Compound & Space group & Functional & Remark & Result \\
\hline
Rh$_3$MnTi$_2$ & Cmmm, No. 65 & DFT-r2SCAN & metallic, and in good metals electrons carry most of the heat & bulk over shear modulus 3.02; longitudinal sound speed 5.67 km/s; transverse sound speed 2.72 km/s; mean sound speed 3.06 km/s; Debye temperature 373 K; minimum lattice thermal conductivity 1.0 W/(m K) \\
TlAsS2O8 & R-3 & DFT-r2SCAN & - & volume 14.5 Å³ per atom \\
C$_{10}$H$_9$ClN$_2$O$_4$ & P2$_1$, No. 4 & r2SCAN+rVV10 & - & volume 9.8 Å³ per atom \\
Mn$_2$CoTe$_4$ & C2/m, No. 12 & DFT-r2SCAN & - & log moment slope with log volume 0.53; hydrostatic bulk modulus 56.7 GPa \\
PuH$_2$Br$_6$ & C2/c, No. 15 & r2SCAN+rVV10 shifted to the HSE06 gap & - & refractive index at long wavelengths 2.01; electronic permittivity 4.05; refractive index at 589 nm 2.24; birefringence at long wavelengths 0.149; birefringence at 589 nm 0.267; onset of direct absorption at 1 per μm 1.69 eV \\
PdNi$_4$La$_2$Si$_3$ & P$\bar{4}$m2, No. 115 & DFT-r2SCAN & - & mean Bader basin volume (La) 19.8 Å³; mean Bader basin volume (Ni) 14.4 Å³; mean Bader basin volume (Pd) 18.1 Å³; mean Bader basin volume (Si) 16.2 Å³ \\
NiLaNaH$_6$ & P3m1, No. 156 & r2SCAN shifted to the HSE06 gap & - & calculated onset above band gap 0.14 eV; onset of direct absorption at 10 per μm 2.07 eV; direct absorption at 589 nm 19 per μm; efficiency of an ideal solar cell 0.5 μm thick by direct absorption 20.7 % \\
MgF$_2$ & I4$_1$/amd, No. 141 & DFT-r2SCAN & - & mean Bader charge (Mg) 1.80 e; mean Bader charge (F) -0.90 e \\
RuSbTe & Pmn2$_1$, No. 31 & DFT-r2SCAN & - & reflectance (450 nm) 47 %; reflectance (550 nm) 45 %; reflectance (633 nm) 42 %; reflectance (650 nm) 42 % \\
NpYK$_2$Se$_4$ & P2/m, No. 10 & r2SCAN+rVV10 & - & electron density of states mass 0.72 m_e; effective density of conduction states at 300 K 1.5e+19 per cm³; distance to the next conduction band of its spin 0.00 eV; distance to the conduction bottom of the other spin 0.23 eV; hole mass 0.89 m_e; hole density of states mass 1.7 m_e \\
CaAgO2 & Cmme & DFT-r2SCAN & - & nearest neighbours (Ag–O) 2.12 Å; nearest neighbours (Ca–O) 2.32 Å \\
Al$_3$PdCa$_3$Ge$_2$ & P$\bar{6}$2m, No. 189 & DFT-r2SCAN & - & quadrupole coupling size (Al) 6.71 MHz; highest NQR line (Al) 1.97 MHz; field gradient Vzz (Ge) -14.1 ×10²¹ V/m²; field gradient's asymmetry (Ge) 0.00; quadrupole coupling size (Ge) 66.6 MHz; highest NQR line (Ge) 11.1 MHz \\
RhFe$_4$Hf & F$\bar{4}$3m, No. 216 & DFT-r2SCAN & - & unscreened plasma energy of free electrons 3.46 eV; lowest plasmon 9.34 eV; plasmonic quality −ε1/ε2 at 633 nm 0.26; sunlight absorbed by an opaque piece 38 %; daylight through a 10 nm film 19 %; mean interband ε2 from 800 to 2500 nm 47 \\
CrHfSb$_4$ & Cm, No. 8 & DFT-r2SCAN & - & formation energy -0.16 eV per atom \\
BaCuFeCmO$_5$ & P4mm, No. 99 & r2SCAN+U & - & energy above hull 0.0 meV/atom; density 8.12 g/cm³; net moment 0.00 μB per formula unit; formation energy with spin-orbit coupling -2.378 eV/atom \\
Bi$_2$Ba$_5$P & C2/c, No. 15 & r2SCAN+rVV10 & - & spin polarisation of current -78 % \\
ZnIrCoV & F$\bar{4}$3m, No. 216 & DFT-r2SCAN & - & states at the Fermi level per eV per atom of its element (V 3d) 0.75; states at the Fermi level per eV per atom of its element (Co 3d) 0.38; states at the Fermi level per eV per atom of its element (Ir 5d) 0.26; states at the Fermi level per eV per atom of its element (Zn 3d) 0.011 \\
Mn$_2$Ca$_3$Si$_4$O$_{14}$ & C2/c, No. 15 & r2SCAN+U & - & mean field temperature 119 K; Curie Weiss temperature 118 K \\
PaHg$_2$Cl$_5$ & I4/mmm, No. 139 & r2SCAN+rVV10 & - & states at Fermi level with spin-orbit coupling 0.64 per eV per atom \\
CoPt2Zn8 & Immm & DFT-r2SCAN & - & states at Fermi level with spin-orbit coupling 0.30 per eV per atom; cohesive energy with spin-orbit coupling 2.71 eV/atom \\
NbCoP2 & Pnma & DFT-r2SCAN & - & nearest neighbours (Co–P) 2.20 Å; nearest neighbours (Nb–P) 2.52 Å \\
C$_{24}$H$_{26}$N$_4$Ni$_2$O$_{16}$ & P$\bar{1}$, No. 2 & r2SCAN+rVV10 & - & bulk modulus 20 GPa \\
PdRhBaGe$_2$ & I$\bar{4}$m2, No. 119 & DFT-r2SCAN & - & elastic constant (C11) 98.6 GPa; elastic constant (C12) 28.1 GPa; elastic constant (C13) 58.4 GPa; elastic constant (C33) 58.7 GPa; elastic constant (C44) 35.5 GPa; elastic constant (C66) 4.5 GPa \\
MoW$_2$ & P$\bar{3}$m1, No. 164 & DFT-r2SCAN & - & reflectance (450 nm) 53 %; reflectance (550 nm) 56 %; reflectance (633 nm) 58 %; reflectance (650 nm) 58 % \\
ordered YNi$_2$As$_{1.5}$P$_{0.5}$ & P$\bar{4}$m2, No. 115 & DFT-r2SCAN & - & electrons per atom (filled shells, As 4p) 3.8; band centre from the Fermi level (filled shells, As 4p) -4.64 eV; electrons per atom (filled shells, P 3p) 3.7; band centre from the Fermi level (filled shells, P 3p) -4.85 eV \\
Ca2AlNbO6 & C2/m & DFT-HSE06 & - & calculated band gap 4.80 eV \\
Ga$_5$InAg & P4/mmm, No. 123 & DFT-r2SCAN & - & bulk modulus 55 GPa \\
Zn$_2$AuSc$_3$ & P4/mmm, No. 123 & DFT-r2SCAN & - & mean Bader charge (Sc) 1.52 e; mean Bader charge (Au) -1.79 e; mean Bader charge (Zn) -1.38 e \\
CuLuOS & P4/nmm, No. 129 & DFT-r2SCAN & - & mean Bader basin volume (Lu) 12.6 Å³; mean Bader basin volume (Cu) 12.1 Å³; mean Bader basin volume (O) 11.6 Å³; mean Bader basin volume (S) 22.0 Å³ \\
Co$_5$Fe$_6$Mn & Cmmm, No. 65 & DFT-r2SCAN & - & bulk modulus 180 GPa \\
V$_2$CaO$_4$ & Fddd, No. 70 & r2SCAN+U & - & shear modulus 31.1 GPa; Young's modulus 85.4 GPa; Poisson ratio 0.38; density 4.07 g/cm³; hydrostatic bulk modulus 70.6 GPa; universal anisotropy index 23 \\
Zn$_3$Rh & Pmmn, No. 59 & DFT-r2SCAN & - & formation energy -0.36 eV per atom \\